Calculated properties

| formula | space group | theory | total magnetic moment per atom [Bohr magnetons per atom] |
|---|---|---|---|
| CsPtSb | P63/mmc | DFT (PBE) | 0.0 |
| FeB-type ZrSi | - | r2SCAN meta-GGA | 0.0 |
| monoclinic Mg₂CoNi₂Si | C2/m, monoclinic | r2SCAN meta-GGA | 0.2 |
| zavaritskite (BiOF) | - | optB86b-vdW | 0.0 |
| tetragonal TlBiOF₂ | P4/nmm, tetragonal | vdW-DF-cx | 0.0 |
| Pd6SiSb2 | P-62m | r2SCAN meta-GGA | 0.0 |
| hexagonal BaLa₄Y₅ | P-6m2, hexagonal | DFT (PBE) | 0.0 |
| Cs2BeGeO4 | F-43m | r2SCAN meta-GGA | 0.0 |
| Rh3TlB | Pm-3m | DFT (PBE) | 0.0 |
| monoclinic Na₂LiAlF₆ | P2₁/c, monoclinic | r2SCAN meta-GGA | 0.0 |
| K2Bi3F11 | Cm | r2SCAN meta-GGA | 0.0 |
| trigonal Cu₃ZnTe₄ | P-3m1, trigonal | DFT (PBE) | 0.0 |